Computed values

formula, symmetry, theory, remark, result
Nd2H2SeS, P-3m1, r²SCAN, -, density of states effective mass for electrons 0.71 m_e; effective density of states for electrons at T = 300 K 1.5e+19 cm^-3; energy separation to the next conduction band 0.00 eV; hole effective mass mh* 0.33 m_e; density-of-states mass md* for holes 0.66 m_e; effective density of states in the valence band at 300 K 1.3e+19 cm^-3
NaTlMoCl6, P-31c, HSE, -, maximum magnitude of the atomic-sphere moment μ(Mo) 1.39 Bohr magnetons
La2ZnBi4, P-4m2, r2SCAN+rVV10, -, ⟨q_Bader⟩(La) 1.48 e; ⟨q_Bader⟩(Zn) -0.05 e; ⟨q_Bader⟩(Bi) -0.73 e
TiMoRh6, P4/mmm, r²SCAN, -, real part of the dielectric constant at a wavelength of 633 nm -2.8; Im(ε) at 633 nm 54
Tl2ScNpSe4, "P2/m, monoclinic", r2SCAN+rVV10, -, separation of the two highest valence bands in the VBM spin channel 0.08 eV
Ba2CuGeSi2, "Fmmm, orthorhombic", r²SCAN, -, L* (CIELAB colour) 70; a* -2; color parameter b* 2; CIELAB chroma C* 3
Ag2Zn5Ga5, "C2/m, monoclinic", r²SCAN, -, volume 17 Å3/atom
VMnCoIr, "Pmmm, orthorhombic", r²SCAN, "metallic, and in good metals electrons carry most of the heat", K/G 2.08; longitudinal wave speed cL 5.63 km/s; transverse acoustic velocity 3.05 km/s; vm 3.40 km/s; Debye temperature θD 430 K; minimum lattice thermal conductivity κ_min 1.2 W/m·K
Mg15In4Sn, "P4/mmm, tetragonal", r²SCAN, -, Fermi-level DOS projected onto In 5s orbitals (per eV per In atom) 0.065; Fermi-level DOS projected onto In 5p orbitals (per eV per In atom) 0.68; Fermi-level DOS projected onto Sn 5s orbitals (per eV per Sn atom) 0.040; Fermi-level DOS projected onto Sn 5p orbitals (per eV per Sn atom) 0.42
La3Pt2Ge4, "C2/m, monoclinic", r²SCAN, -, volume 23 Å3/atom
Rb2K3IrO6, C2/m, r²SCAN, -, separation of the two highest valence bands in the VBM spin channel 0.00 eV
Y2Rh3Cu, "R-3m, rhombohedral", r²SCAN, -, "mean ε2 over 800–2500 nm (interband only, no Drude term) 47"
Y2W2O7, "C2/m, monoclinic", r2SCAN+U, -, ⟨q_Bader⟩(Y) 2.27 e; ⟨q_Bader⟩(W) 2.48 e; ⟨q_Bader⟩(O) -1.36 e
BaBiAlO4, P21/m, r²SCAN, -, heat of formation -2.5 eV atom⁻¹
Tl5Cu14Se10, "C2/m, monoclinic", r²SCAN, -, 6s-projected electron count per Tl site in the occupied bands 1.9; occupied Tl 6s band centre relative to EF -5.47 eV; 6p-projected electron count per Tl site in the occupied bands 1.0; 3d-projected electron count per Cu site in the occupied bands 9.8; occupied Cu 3d band centre relative to EF -2.56 eV; 4p-projected electron count per Se site in the occupied bands 4.8
Ce2CoRu, Pmmn, r²SCAN, -, λ_dip (reflectance) 430 nm; reflectivity at the dip 46 %
ReCoB, "Pnma, orthorhombic", r²SCAN, -, interband imaginary permittivity ε″ at 0.5 eV 81; interband imaginary permittivity ε″ at 0.75 eV 42; interband imaginary permittivity ε″ at 1 eV 47; interband imaginary permittivity ε″ at 1.25 eV 46; interband imaginary permittivity ε″ at 1.5 eV 51; interband imaginary permittivity ε″ at 2 eV 37
YRuIr, Imma, r²SCAN, -, μ_Y -0.03 Bohr magnetons; μ_Ru 0.26 Bohr magnetons; μ_Ir 0.11 Bohr magnetons
TiPd5P, "P4/mmm, tetragonal", r²SCAN, -, C11 244 GPa; C12 178 GPa; C13 141 GPa; C33 272 GPa; C44 65.2 GPa; C66 94.9 GPa
YMgTl, "P-62m, hexagonal", r²SCAN, -, ρλ along the worst axis 189 ×10⁻¹⁶ Ω m²
CaLaCuSi3, "Fmmm, orthorhombic", r²SCAN, -, Cu–Si nearest-neighbor distance 2.29 Å; Ca–Si nearest-neighbor distance 3.20 Å; La–Si nearest-neighbor distance 3.21 Å
C13H16ClN3O2S, P-1, r2SCAN+rVV10 shifted to the HSE06 gap, -, 589 nm refractive index along an indicatrix axis inclined at 41° to b 1.72; refractive index n at 46° from [100] (λ = 589 nm) 1.79; index of refraction at 589 nm for light polarized 16° from the c-axis 1.96
Li6Mn2O5F2, "P1, triclinic", r2SCAN+U, -, 3d-projected electron count per Mn site in the occupied bands 4.9; VBM-referenced center of mass of the occupied Mn 3d partial DOS -3.65 eV; 2p-projected electron count per O site in the occupied bands 5.3; VBM-referenced center of mass of the occupied O 2p partial DOS -2.81 eV; 2p-projected electron count per F site in the occupied bands 5.8; VBM-referenced center of mass of the occupied F 2p partial DOS -6.00 eV
LaAsP, "P2_1/c, monoclinic", r2SCAN shifted to the HSE06 gap, -, RI (long-wavelength limit) 3.83; ion-clamped dielectric constant 14.6; optical constant n at 589 nm 4.18; optical birefringence (λ → ∞) 0.332; birefringence Δn at 589 nm 0.695; photon energy at which the direct absorption coefficient reaches 1 μm⁻¹ 1.27 eV